Simulation summary

Formula	Symmetry	Method	Width of the hyperbolic region [eV]	Mean imaginary part of the interband dielectric function from 800 to 2500 nm
Fe$_{2}$NiIr intermetallic	Cmmm, No. 65	DFT-r2SCAN	0.00	53